With r2SCAN, we obtain for As3Ni4Rb in #123 an E_form of -0.36 eV atom⁻¹.
Calculations on AgGa2Se4 in #111 with r²SCAN+rVV10 yield an E_form of -0.48 eV atom⁻¹.
Calculations on BaMn4Se8 in #166 with r²SCAN+rVV10 yield a Bader partial charge averaged over Ba sites of 1.51 e, a Bader partial charge averaged over Mn sites of 1.19 e and a Bader partial charge averaged over Se sites of -0.79 e.
Calculations on AuI4In in #82 with r²SCAN+rVV10 yield a magnitude of the I quadrupole coupling constant of 810 MHz and a highest pure quadrupole resonance frequency of iodine of 216 MHz.
With r2SCAN, we obtain for Ga3Ge2IrY3 in #189 a theoretical band-gap energy of 0.00 eV.
With r²SCAN+rVV10, we obtain for 1T-S2Zr in #164 an E(VB) − E(VB−1) of 0.11 eV.
With r2SCAN, we obtain for AlCo2Gd2 in #71 a main component V_zz of the EFG tensor at Gd of -12.4 ×10²¹ V/m², an EFG asymmetry parameter η at the Gd site of 0.79, a magnitude of the Gd quadrupole coupling constant of 380 MHz, a highest pure quadrupole resonance frequency of gadolinium of 209 MHz, a main component V_zz of the EFG tensor at Co of 0.94 ×10²¹ V/m² and an EFG asymmetry parameter η at the Co site of 0.90.
With r2SCAN, we obtain for AgGaLa4O in #63 a CIE 1976 lightness of 77, an a* of 1, a CIELAB b* of 0.00 and a chroma (C*_ab) of 1.
Calculations on CaCl6CoNa2 in #146 with HSE06 yield a theoretical band-gap energy of 4.61 eV.
With r2SCAN, we obtain for AuCuSb2 in #38 an optical dielectric constant (real part, 633 nm) of -4.7 and an imaginary part of the dielectric constant at a wavelength of 633 nm of 16.
With r²SCAN+rVV10, we obtain for Ba2CrSe6Ti in #164 a density of 5.58 g/cc.
Calculations on Ca8In2Rh in #12 with r2SCAN yield a R at λ = 450 nm of 51 %, a R at λ = 550 nm of 56 %, a R at λ = 633 nm of 58 % and a R at λ = 650 nm of 58 %.
With r²SCAN+rVV10, we obtain for C8H9CuN5O3S in #2 a per-atom electron population of the occupied Cu(3d) states of 9.3, an occupied Cu 3d band center relative to the valence band maximum of -2.76 eV, a per-atom electron population of the occupied C(2p) states of 2.6, an occupied C 2p band center relative to the valence band maximum of -5.66 eV, a per-atom electron population of the occupied O(2p) states of 4.5 and an occupied O 2p band center relative to the valence band maximum of -4.46 eV.
With r2SCAN, we obtain for Al2Cr3V in #99 a R at λ = 450 nm of 52 %, a R at λ = 550 nm of 51 %, a R at λ = 633 nm of 50 % and a R at λ = 650 nm of 51 %.
Calculations on CeNi5B2 in Immm with r2SCAN yield a ρ × λ (worst axis) of 25.4 ×10⁻¹⁶ Ω m².
Calculations on Au2Ca3Sb in #164 with r2SCAN yield an optical dielectric constant (real part, 633 nm) of -2.6 and an imaginary part of the dielectric constant at a wavelength of 633 nm of 17.
Calculations on FeNi5Zn4 in #123 with r2SCAN yield an interband ε_2 at 0.5 eV of 65, an interband ε_2 at 0.75 eV of 45, an interband ε_2 at 1 eV of 28, an interband ε_2 at 1.25 eV of 24, an interband ε_2 at 1.5 eV of 23 and an interband ε_2 at 2 eV of 15.
Calculations on Pd5InS in P4/mmm with r2SCAN yield an elastic stiffness C11 of 190 GPa, an elastic stiffness C12 of 149 GPa, an elastic stiffness C13 of 126 GPa, an elastic stiffness C33 of 211 GPa, an elastic stiffness C44 of 42.7 GPa and an elastic stiffness C66 of 68.4 GPa.
Calculations on C3Lu2Mo2 in #12 with r2SCAN yield a R at λ = 450 nm of 42 %, a R at λ = 550 nm of 46 %, a R at λ = 633 nm of 46 % and a R at λ = 650 nm of 46 %.
Calculations on Cr2F8MnZn in #12 with r²SCAN+U yield an energy above the convex hull of 45 meV/atom and a density of 4.13 g/cc.
With r2SCAN, we obtain for Ca2Cu4GaSi3 in #99 a cell volume per atom of 16.4 Å³ per atom.
Calculations on AgO5SeTa in #57 with r2SCAN yield a per-atom electron population of the occupied Ag(4d) states of 9.9, an occupied Ag 4d band center relative to the valence band maximum of -1.52 eV, a per-atom electron population of the occupied Ta(5d) states of 2.3, an occupied Ta 5d band center relative to the valence band maximum of -4.52 eV, a per-atom electron population of the occupied Se(4p) states of 2.1 and an occupied Se 4p band center relative to the valence band maximum of -5.40 eV.
Calculations on Ag7InSb2Zn2 in #65 with r2SCAN yield a reflectance trough wavelength of 530 nm and a reflectance at the dip of 64 %.
Calculations on Ca2IrNPd in #123 with r2SCAN yield a main component V_zz of the EFG tensor at Ca of -3.26 ×10²¹ V/m², an EFG asymmetry parameter η at the Ca site of 0.67, a magnitude of the Ca quadrupole coupling constant of 3.22 MHz, a highest pure quadrupole resonance frequency of calcium of 0.658 MHz, a main component V_zz of the EFG tensor at N of -3.88 ×10²¹ V/m² and an EFG asymmetry parameter η at the N site of 0.00.